Computed values

Calculations on the (310) surface of Ca2ZnO3 (Cmc21) with r2SCAN yield a surface energy of 0.80 J/m².
Calculations on orthopyroxene zinc metasilicate with HSE06 yield a calculated band gap of 5.54 eV.
With HSE06, we obtain for BaLaCuSe3 (Pnma) a calculated least direct gap of 1.97 eV.
With r2SCAN+rVV10, we obtain for Pt2CdSb (331) (Fm-3m) a work function of 4.63 eV.
Calculations on Sr16Ge7RuO32 (P1) with r2SCANh yield a calculated band gap of 2.45 eV.
With r2SCAN+U, we obtain for Fe2Ge3O8 (C2/m) a density of 5.51 g/cm³ and an energy above competing phases of 36 meV/atom.
With r2SCAN, we obtain for Ag2MnSnTe4 (I-42m) a largest atomic moment of 4.38 μB, a magnetisation of 0.00 T and a lead of parallel spins over the best other order of -14 meV per magnetic atom.
Calculations on Ca2LaFe2GaO8 (Pmc21) with HSE06 yield a volume of 12.2 Å³ per atom.
Calculations on Ag8Cu8Zn8Sn7ReSe32 (I-4) with r2SCAN+rVV10 yield a density of 5.86 g/cm³, an energy above competing phases of 62 meV/atom and a cohesive energy of 3.37 eV/atom.
With r2SCAN, we obtain for Zr3CBi (Cmcm) a volume of 19.5 Å³ per atom.
With r2SCAN, harmonic, we obtain for Li2Mo3S4 (P1) a lowest optical phonon at Γ (negative if imaginary) by r2SCAN of 108 cm⁻¹, a highest phonon at Γ without the LO shift by r2SCAN of 451 cm⁻¹, a lowest phonon among the waves that double the cell (negative if imaginary) by r2SCAN of 41 cm⁻¹, a most imaginary phonon (negative, or 0 if there is none) by r2SCAN of 0 cm⁻¹, a top of the phonon spectrum by r2SCAN of 464 cm⁻¹ and a mean phonon frequency by r2SCAN of 264 cm⁻¹.
Calculations on SrZn2As2 (P-3m1) with G0W0@r2SCAN (with r2SCAN's spin-orbit coupling added) yield a calculated least direct gap by G0W0 with spin-orbit coupling of 1.20 eV and a calculated excess of the least direct gap over the band gap by G0W0 with spin-orbit coupling of 0.00 eV.